DFT results

[r²SCAN] Cu (Fm-3m, cubic), Ta-F complex formed by replacing two Cu atoms with one Ta and one F, 108-site supercell, 4.18 Å apart, on lattice sites 3.57 Å apart, sharing no host neighbours: nearest F–Cu separation = 2.22 Å, distance of the fluorine atom from its nominal lattice position = 0.60 Å